Computed values

Formula  Symmetry  Case  Theory  Result
Ag5AlF8  I-4  -  r2SCAN meta-GGA  band-gap shift per unit pressure -47.1 meV/GPa; computed volumetric deformation potential of the energy gap 0.93 eV; computed hydrostatic deformation potential of the lowest direct gap (dE/d ln V) 0.82 eV; bulk modulus B 19.7 GPa
BaMn6O12  #12  -  r2SCAN+U  nearest-neighbour bond length d(Mn–O) 1.84 Å; nearest-neighbour bond length d(Ba–O) 2.75 Å
La2AgIrO6  #148  -  r2SCAN meta-GGA  ⟨q_Bader⟩(Ag) 0.73 e; ⟨q_Bader⟩(La) 2.16 e; ⟨q_Bader⟩(Ir) 1.94 e; ⟨q_Bader⟩(O) -1.17 e
AgCuSe2  #12  -  r2SCAN meta-GGA  absorptive part of the interband relative permittivity at 3 eV 2.9; absorptive part of the interband relative permittivity at 5 eV 9.1
Mg3Ir2Si  #227  193Ir Mössbauer spectrum  r2SCAN meta-GGA  δ(Ir) relative to metallic Ir 0.30 mm/s
Ba2Pd4GaSn  P-3m1  -  r2SCAN meta-GGA  absorptive part of the interband relative permittivity at 0.5 eV 32; absorptive part of the interband relative permittivity at 0.75 eV 12; absorptive part of the interband relative permittivity at 1 eV 11; absorptive part of the interband relative permittivity at 1.25 eV 10; absorptive part of the interband relative permittivity at 1.5 eV 7.3; absorptive part of the interband relative permittivity at 2 eV 7.4
Ba3Sc2H2O5  #139  -  r2SCAN meta-GGA  volume per atom 16.3 Å³/atom
La3MnIn3Ge2  #189  -  r2SCAN meta-GGA  electric field gradient (EFG) V_zz at lanthanum nuclei 6.26 ×10²¹ V/m²; (V_xx − V_yy)/V_zz at the La site 0.59; absolute value of the nuclear quadrupole coupling constant of lanthanum 31.2 MHz; highest La NQR frequency 6.44 MHz; electric field gradient (EFG) V_zz at manganese nuclei -2.59 ×10²¹ V/m²; (V_xx − V_yy)/V_zz at the Mn site 0.00